compound, symmetry, system, theory, remark, result
MgTaRu2, Fm-3m, -, DFT (LDA), -, formation energy per atom -0.3 eV per atom
EuCa6, R-3, +2.4% biaxial strain in the (0001) plane, DFT-PBEsol, "doubtful: the average over energy may be far from the value at the Fermi level itself, and can even change the other way", density of states within about 0.2 eV of the Fermi energy 1.417 states/eV per atom
trigonal BiNi2F9, #150, -, AM05, -, net magnetization 0.2 μB per atom
trigonal Cu2GaAlO4, #164, +0.8% (0001) biaxial strain, DFT (LDA), doubtful, directional harmonic mean hole mass ⟨1/m_h*⟩⁻¹ 1.226 m_e